Computed values

1. CuAs2O6 (space group P-1, #2), uniaxially strained by -1.6% along [010]: CAM-B3LYP net magnetic moment μ 0.11 μB per atom
2. VZr2Pt2S10 (space group P-3m1, #164): rev-vdW-DF2 net magnetic moment μ 0.07 μB per atom
3. Ti2MnPt2CuIn2 (space group P-4m2, #115): r2SCAN meta-GGA net magnetic moment μ 0.53 μB per atom
4. NdPd2Sn2 (space group I4/mmm, #139), uniaxial strain ∥ [100]: -3%, transverse dimensions constant: PBEsol+SOC net magnetic moment μ 0.72 μB per atom